Relaxed structures from a DFT study of a free-standing (001) film of 8 cation layers cut from polar orthorhombic (Pca21) Hf0.5Zr0.5O2; polar axis c, Hf and Zr in alternate planes, 1×2 cell, with 1 × (O²⁻ added on the positive face and O²⁻ taken off on the negative face) per 53 Å² cell

They can include metastable forms, forms that only their symmetry keeps from distorting, and reference structures, such as a clean host or a free molecule. Many lattices were held, and may come from another functional. Learned potentials proposed many of the starting structures, and made any amorphous part.

A film (16 Hf, 64 O and 16 Zr atoms), relaxed in r2SCAN+rVV10:
96
Lattice="5.0381 0 0 -0.0032 10.4978 0 0 0 34.3" pbc="T T F"
O 2.46 0.811 7.014
O 2.126 3.903 7
O 0.257 8.949 7.523
O 4.71 6.015 7.666
Zr 3.163 2.402 7.901
O 5.021 1.717 8.165
Hf 1.149 0.073 8.277
Hf 1.302 5.063 8.332
Zr 4.026 7.751 8.363
O 2.346 6.563 9.228
O 2.705 9.23 9.288
O 2.715 3.898 9.488
O 2.323 1.352 9.559
O 0.326 4.472 10.031
O 4.722 7.214 10.167
O 0.355 9.896 10.194
Hf 3.662 5.353 10.709
Zr 1.472 8.127 10.709
Hf 3.67 0.243 10.821
Zr 1.344 2.776 10.887
O 4.506 2.069 10.977
O 2.381 6.611 11.887
O 2.812 9.22 11.944
O 2.742 4.024 12.003
O 2.224 1.269 12.077
O 4.734 5.842 12.541
O 0.518 8.485 12.614
O 4.598 0.464 12.903
O 0.568 3.277 12.883
Zr 3.816 2.38 13.222
Zr 3.804 7.66 13.224
Hf 1.429 5.088 13.328
Hf 1.405 10.272 13.345
O 2.89 3.864 14.523
O 2.454 6.468 14.499
O 2.827 9.075 14.51
O 2.399 1.212 14.556
O 4.794 7.151 15.074
O 4.748 1.943 15.206
O 0.543 4.602 15.205
O 0.501 9.773 15.213
Hf 3.801 0.16 15.775
Zr 1.479 2.772 15.771
Hf 3.809 5.383 15.791
Zr 1.469 7.998 15.804
O 2.46 6.588 17.042
O 2.863 9.242 17.049
O 2.436 1.34 17.067
O 2.872 3.991 17.076
O 4.824 5.914 17.617
O 4.798 0.626 17.654
O 0.538 3.267 17.685
O 0.54 8.512 17.715
Zr 3.838 2.415 18.301
Hf 1.475 5.043 18.315
Zr 3.82 7.676 18.31
Hf 1.491 10.302 18.32
O 2.456 1.188 19.591
O 2.879 3.842 19.642
O 2.444 6.439 19.57
O 2.851 9.087 19.586
O 4.818 1.877 20.131
O 0.486 4.558 20.145
O 4.773 7.152 20.172
O 0.52 9.803 20.258
Hf 3.828 0.168 20.847
Zr 1.467 2.768 20.81
Zr 1.465 7.971 20.822
Hf 3.799 5.392 20.883
O 2.461 1.373 22.131
O 2.445 6.626 22.07
O 2.875 9.226 22.089
O 2.809 4.015 22.301
O 0.401 3.236 22.513
O 4.83 6.009 22.624
O 4.755 0.709 22.748
O 0.465 8.591 22.854
Hf 1.499 10.339 23.201
Hf 1.324 4.962 23.426
Zr 3.737 7.679 23.384
Zr 3.856 2.484 23.53
O 2.378 6.437 24.514
O 4.785 4.178 24.61
O 1.772 1.212 24.681
O 2.672 9.157 24.684
O 2.262 3.938 25.137
O 4.735 7.051 25.373
O 4.289 1.637 25.483
Hf 3.61 5.351 25.995
Zr 1.517 7.767 25.995
Hf 2.696 0.429 26.218
Zr 0.718 2.948 26.194
O 1.547 9.472 26.984
O 2.391 6.465 27.124
O 4.722 4.254 27.214
O 1.91 1.816 27.3
